compound	space group	theory	remark	result
Bi6Ga5In	P3m1, #156	PBEsol	without LO-TO splitting	maximum zone-center phonon frequency (no LO-TO splitting) 175 cm^-1
Al2GaPAs2	P3m1, #156	GFN1-xTB (tight binding)	-	volume 22 Å³/atom